Computed values

HfWO4 in Cmmm was studied in r2SCAN+rVV10 (remark: the magnetic order is undecided), where its magnetization M equals 0.33 μ_B/atom.
Cd2SbBr in I-42d was studied in HSE06+D3, where its magnetization M equals 0.00 μ_B/atom.